Computed values

Zr at the Σ3 (111)[1-10] symmetric tilt grain boundary in fcc Al, one solute atom per 0.83 nm² / r2SCAN (remark: not checked against measurements; may depend on the cell's size) / free-surface segregation energy from a substitutional site in bulk Al (negative if bound) (solute left where the cleavage finds it) 0.06 eV
amorphous indium-gallium oxide (1:5 In:Ga), O atom (bonded to 3 Ga; 2.67 Å from the defect) at an O vacancy (charge +2; the missing O was bonded to 1 In and 2 Ga; nearest metals In at 1.9 Å, Ga at 2.0 Å, Ga at 2.6 Å, Ga at 2.7 Å and In at 3.3 Å) / r2SCAN (remark: such values missed their lab check; a learned potential made the glass; includes a lasting rearrangement of the glass) / quadrupole coupling C_Q of ¹⁷O 5.67 MHz / field-gradient asymmetry η 0.20
a-InGaZnO4 obtained at a quenching rate of 270 K ps⁻¹, O atom (neighbours Zn at 1.98 Å (which has 4 O), Zn at 2.11 Å (3 O), In at 2.13 Å (6 O), In at 2.16 Å (5 O); 2.82 Å from the defect) at an O vacancy (charge 0; the missing O was bonded to 2 In and 1 Zn; nearest metals Zn at 1.7 Å, In at 1.8 Å, In at 2.3 Å, Ga at 3.2 Å and Ga at 3.2 Å) / r2SCAN with a full core hole (remark: such values missed their lab check; a learned potential made the glass) / shift of the onset of the O K-edge absorption (relative to the same atom without the defect) -0.30 eV / shift of the centroid of the O K-edge absorption (relative to the same atom without the defect) -0.01 eV
α-quartz GeO2 (P3121), P on Ge's site, net spin 1 μB at charge 0 and 0 μB at charge -1 / HSE06 (remark: one charge is never the lowest (negative U)) / transition level above valence band (0/-1) 4.25 eV / transition level below conduction band (0/-1) 1.33 eV